Simulation summary

[r²SCAN] AsNbRu (space group F-43m, no. 216): non-SOC r2SCAN band gap = 0.57 eV
[r²SCAN] InTiF5 (space group Immm): non-SOC r2SCAN band gap = 1.54 eV